According to MACE-MPA-0 (machine-learned potential), Co2FePd3 (#25) (remark: without LO-TO splitting) has a highest-frequency Γ mode without LO–TO splitting of 214 cm⁻¹.

According to DFT-PBEsol, Ag2MgSe4Zr (#82) has a volume of 26.5 Å3/atom.

At the GAM level, CuPt5 (#187) (remark: doubtful: it includes the strain energy of another functional's geometry) shows a ΔH_f of 0.03 eV atom⁻¹.

According to DFT-PBEsol, AuBaF6Ni (#5) has a volume of 16.6 Å3/atom.